Calculated properties

r2SCAN run on monoclinic HfO2 (space group No. 14), Ta at the Hf position adjacent to N at the O position, charge state 0, 4-fold coordinated O site, C1 symmetry finished: bond length r(N–Ta) in the defect centre = 1.976 Å, net μ_spin = 0 Bohr magnetons